First-principles data

DD-PBE0 gives Cl_O in a-InGaZnO₄ (cooling rate 3 K/ps) (site: O, original bonds: O–Ga 1.89 Å, O–Ga 1.89 Å, O–Ga 1.92 Å) (remark: a learned potential made the glass; not checked against measurements; one site in one model; includes a lasting rearrangement of the glass) an incorporation energy of ½Cl₂ into the O vacancy (initial charge 0, final charge +1, Fermi energy at the CBM, negative if exothermic) of -1.71 eV and an incorporation energy of ½Cl₂ into the O vacancy (initial charge +2, final charge +1, Fermi energy at the CBM, negative if exothermic) of -0.92 eV.